{"formula": "dissociation of adsorbed HCOOH into adsorbed CHOH and O on Ru(10-11)", "xc": "harmonic transition-state theory on r²SCAN+rVV10//rev-vdW-DF2", "remark": "the same calculation in rev-vdW-DF2 missed its lab check on barriers", "log10(k1/s⁻¹), forward step, T = 200 °C": 6.9, "log10(k1/s⁻¹), forward step, T = 300 °C": 8.1, "log10(k1/s⁻¹), forward step, T = 400 °C": 8.9, "base-10 logarithm of the per-site reverse rate constant in s⁻¹ at 300 °C and unit coverages": 1.1, "log10 of the reaction probability per incident gas molecule at 300 °C": 0.0}
{"formula": "MoO2Br2* → MoOBr2* + O* on Mo(110) precovered with 7.1 CH3/nm²", "case": "1.12 nm² of surface per periodic cell", "xc": "harmonic transition-state theory on r²SCAN+rVV10//rev-vdW-DF2", "remark": "the same calculation in rev-vdW-DF2 missed its lab check on clean surfaces' barriers; may be too fast, as any rise to the separated fragments isn't counted", "log10(k1/s⁻¹), forward step, T = 200 °C": 3.2, "log10(k1/s⁻¹), forward step, T = 300 °C": 4.9, "log10(k1/s⁻¹), forward step, T = 400 °C": 6.1, "log10(reaction probability per collision from the gas) at 300 °C, site blocking by the layer ignored": 0.0}
{"formula": "reaction HMe-amd* → Me-amd* + H* on Rh(111)", "case": "HMe-amd: N,N'-dimethylacetamidine, Me-amd: N,N'-dimethylacetamidinate", "xc": "harmonic transition-state theory on optB88-vdW//rev-vdW-DF2", "remark": "the same calculation in rev-vdW-DF2 missed its lab check on barriers", "log10(k1/s⁻¹), forward step, T = 200 °C": 8.6, "log10(k1/s⁻¹), forward step, T = 300 °C": 9.7, "log10(k1/s⁻¹), forward step, T = 400 °C": 10.4, "base-10 logarithm of the per-site reverse rate constant in s⁻¹ at 300 °C and unit coverages": 6.2, "log10 of the reaction probability per incident gas molecule at 300 °C": 0.0}
{"formula": "Mo(NH)(OH)Cl* decomposition to Mo(NH)(OH)* + Cl* over Mo/N-terminated β-Mo2N(001)", "xc": "harmonic transition-state theory on optB88-vdW//rev-vdW-DF2", "remark": "the same calculation in rev-vdW-DF2 missed its lab check on barriers", "log10(k1/s⁻¹), forward step, T = 200 °C": 11.6, "log10(k1/s⁻¹), forward step, T = 300 °C": 11.8, "log10(k1/s⁻¹), forward step, T = 400 °C": 11.9, "base-10 logarithm of the per-site reverse rate constant in s⁻¹ at 300 °C and unit coverages": 9.4}
{"formula": "conversion of Ru(CH3CH(CH2)CH3)Cl3 to Ru(CH3C(CH2)CH3)Cl3 + H (all species adsorbed) on the Al termination of RuAl(100)", "xc": "harmonic transition-state theory on rev-vdW-DF2", "remark": "this method missed its lab check on barriers; the barrier may be too low, as DFT didn't follow the whole path", "log10(k1/s⁻¹), forward step, T = 200 °C": 9.1, "log10(k1/s⁻¹), forward step, T = 300 °C": 9.7, "log10(k1/s⁻¹), forward step, T = 400 °C": 10.2, "base-10 logarithm of the per-site reverse rate constant in s⁻¹ at 300 °C and unit coverages": 9.0}
{"formula": "reaction SiCl2OH* → SiCl2* + OH* on Mo/Si-terminated tetragonal MoSi2(110)", "xc": "harmonic transition-state theory on optB88-vdW//rev-vdW-DF2", "remark": "the same calculation in rev-vdW-DF2 missed its lab check on barriers", "log10(k1/s⁻¹), forward step, T = 200 °C": 5.6, "log10(k1/s⁻¹), forward step, T = 300 °C": 6.7, "log10(k1/s⁻¹), forward step, T = 400 °C": 7.6, "base-10 logarithm of the per-site reverse rate constant in s⁻¹ at 300 °C and unit coverages": 11.7}
{"formula": "CH2CHCHN(CH2)CH2* → CH2NCH2* + CH2CHCH* on Si-terminated NiSi2(111)", "xc": "harmonic transition-state theory on rev-vdW-DF2", "remark": "this method missed its lab check on barriers", "log10(k1/s⁻¹), forward step, T = 200 °C": -0.2, "log10(k1/s⁻¹), forward step, T = 300 °C": 2.2, "log10(k1/s⁻¹), forward step, T = 400 °C": 4.0, "base-10 logarithm of the per-site reverse rate constant in s⁻¹ at 300 °C and unit coverages": 0.8}
{"formula": "dissociation of adsorbed CH3CH2CHC into adsorbed CH3CHCHC and H on Ir(111)", "xc": "harmonic transition-state theory on rev-vdW-DF2", "remark": "this method missed its lab check on barriers", "log10(k1/s⁻¹), forward step, T = 200 °C": 6.0, "log10(k1/s⁻¹), forward step, T = 300 °C": 7.3, "log10(k1/s⁻¹), forward step, T = 400 °C": 8.1, "base-10 logarithm of the per-site reverse rate constant in s⁻¹ at 300 °C and unit coverages": 6.7}
{"formula": "reaction of adsorbed N,N'-diisopropylacetamidinate with adsorbed H2O2 to give adsorbed N,N'-diisopropylacetamidine and adsorbed OOH on Cu(111)", "case": "HiPr-amd: N,N'-diisopropylacetamidine, iPr-amd: N,N'-diisopropylacetamidinate", "xc": "harmonic transition-state theory on r²SCAN+rVV10//rev-vdW-DF2", "remark": "the same calculation in rev-vdW-DF2 missed its lab check on barriers", "log10 of the site-normalized forward rate constant in s⁻¹ at unit coverages, 200 °C": 11.4, "log10 of the site-normalized forward rate constant in s⁻¹ at unit coverages, 300 °C": 11.3, "log10 of the site-normalized forward rate constant in s⁻¹ at unit coverages, 400 °C": 11.2, "base-10 logarithm of the per-site reverse rate constant in s⁻¹ at 300 °C and unit coverages": 9.6}
{"formula": "reaction Co(acac)* → Co* + acac* on Si-terminated CoSi2(111)", "case": "acac: acetylacetonate", "xc": "harmonic transition-state theory on rev-vdW-DF2", "remark": "this method missed its lab check on barriers; the barrier may be too low, as DFT didn't follow the whole path", "log10(k1/s⁻¹), forward step, T = 200 °C": 7.5, "log10(k1/s⁻¹), forward step, T = 300 °C": 8.7, "log10(k1/s⁻¹), forward step, T = 400 °C": 9.5, "base-10 logarithm of the per-site reverse rate constant in s⁻¹ at 300 °C and unit coverages": 7.1}
{"formula": "reaction cyclo[CH(SiH)CHCHCHCH]* → cyclo[CH(Si)CHCHCHCH]* + H* on Si-terminated C49-TiSi2(021) (axes a < c < b)", "xc": "harmonic transition-state theory on optB88-vdW//rev-vdW-DF2", "remark": "the same calculation in rev-vdW-DF2 missed its lab check on barriers", "log10(k1/s⁻¹), forward step, T = 200 °C": 8.3, "log10(k1/s⁻¹), forward step, T = 300 °C": 9.5, "log10(k1/s⁻¹), forward step, T = 400 °C": 10.4, "base-10 logarithm of the per-site reverse rate constant in s⁻¹ at 300 °C and unit coverages": 7.0}
{"formula": "CF3CCHC(CF3)O(ads) → CF3CCHC(CF2)O(ads) + F(ads) on Al-terminated θ-phase CuAl2(001)", "xc": "harmonic transition-state theory on rev-vdW-DF2", "remark": "this method missed its lab check on barriers; the surface itself rearranges", "log10(k1/s⁻¹), forward step, T = 200 °C": 9.9, "log10(k1/s⁻¹), forward step, T = 300 °C": 10.5, "log10(k1/s⁻¹), forward step, T = 400 °C": 10.9}
{"formula": "the reaction Ti(CH3NCH2)(N(CH3)2)Cl2* → Ti(N(CH3)2)Cl2* + CH3NCH2* on N/Ti-terminated TiN(100)", "xc": "harmonic transition-state theory on r²SCAN+rVV10//rev-vdW-DF2", "remark": "the same calculation in rev-vdW-DF2 missed its lab check on barriers", "log10(k1/s⁻¹), forward step, T = 200 °C": 0.3, "log10(k1/s⁻¹), forward step, T = 300 °C": 2.7, "log10(k1/s⁻¹), forward step, T = 400 °C": 4.3, "base-10 logarithm of the per-site reverse rate constant in s⁻¹ at 300 °C and unit coverages": 12.7}
{"formula": "reaction MoH(Cp)* → Mo(Cp)* + H* on Si-terminated Mo3Si(110)", "xc": "harmonic transition-state theory on optB88-vdW//rev-vdW-DF2", "remark": "the same calculation in rev-vdW-DF2 missed its lab check on barriers", "log10(k1/s⁻¹), forward step, T = 200 °C": 9.6, "log10(k1/s⁻¹), forward step, T = 300 °C": 10.3, "log10(k1/s⁻¹), forward step, T = 400 °C": 10.7, "base-10 logarithm of the per-site reverse rate constant in s⁻¹ at 300 °C and unit coverages": 11.5}
{"formula": "the reaction Co(tmeda)Cl2* + AlH3* → Co(tmeda)Cl* + AlH3Cl* on Al/Co-terminated CoAl(110)", "case": "tmeda: tetramethylethylenediamine", "xc": "harmonic transition-state theory on optB88-vdW//rev-vdW-DF2", "remark": "the same calculation in rev-vdW-DF2 missed its lab check on barriers; only an estimate, as no saddle converged; further bonds break past the saddle", "log10 of the site-normalized forward rate constant in s⁻¹ at unit coverages, 200 °C": 11.1, "log10 of the site-normalized forward rate constant in s⁻¹ at unit coverages, 300 °C": 11.3, "log10 of the site-normalized forward rate constant in s⁻¹ at unit coverages, 400 °C": 11.5, "base-10 logarithm of the per-site reverse rate constant in s⁻¹ at 300 °C and unit coverages": 4.7}